Computed values

formula; case; theory; remark; mean F-Al ICOHP (added F bonded to 1 Al) [eV]; mean F-Al bond order ICOBI (added F bonded to 1 Al)
pristine AlN(101̄0) after adsorption of 9.7 HF/nm²; lateral cell area of 0.93 nm²; r2SCAN+rVV10; "a rebuilt layer, which a real surface needn't reach; from a provisional projection"; -7.40; 0.60